Computed values

DFT-HSE06 run on nitrogen substituting for oxygen in amorphous InGaZnO4 with a low density of 5.24 g/cm³ (remark: a learned potential made the glass; not checked against measurements, and a related check on crystals missed; a single hole may be bound too weakly) finished: standard deviation over sites of the Fermi level at which charge states +1 and 0 have equal formation energy = 0.37 eV, standard deviation over sites of the Fermi level at which charge states 0 and -1 have equal formation energy = 0.35 eV, SD over sites of the (+1/0) CTL above the VBM = 0.37 eV, SD over sites of the (0/-1) CTL above the VBM = 0.36 eV